Computed values

With r²SCAN, we obtain for ThTl3F7 (Cmcm) an energy offset between the first and second valence bands of 0.22 eV.
Calculations on C6O3N6 (P21) with r²SCAN+rVV10 yield an energy offset between the first and second valence bands of 0.00 eV.
Calculations on Ca2RbCsP2 (P4mm) with r²SCAN+rVV10 yield an energy offset between the first and second valence bands of 0.12 eV.
Calculations on ZrSc3Cs3S8 (R-3m) with r²SCAN+rVV10 yield an energy offset between the first and second valence bands of 0.00 eV.
With r²SCAN, we obtain for scheelite VLuO4 an energy offset between the first and second valence bands of 0.00 eV.
With r²SCAN+rVV10, we obtain for ZnHgBr4 (I41/a) an energy offset between the first and second valence bands of 0.00 eV.
With r²SCAN+rVV10, we obtain for C16H14N2O3 (P-1) an energy offset between the first and second valence bands of 0.00 eV.
Calculations on ScSrRbF6 (Imma) with r²SCAN yield an energy offset between the first and second valence bands of 0.04 eV.
With r²SCAN, we obtain for Li4Ge (P213) an energy offset between the first and second valence bands of 0.00 eV.
Calculations on C11H14N3O5P (P-1) with r²SCAN+rVV10 yield an energy offset between the first and second valence bands of 0.07 eV.
Calculations on C14H17ClN2O3 (P-1) with r²SCAN+rVV10 yield an energy offset between the first and second valence bands of 0.32 eV.
With r²SCAN, we obtain for AlIrTaLi (F-43m) an energy offset between the first and second valence bands of 1.97 eV.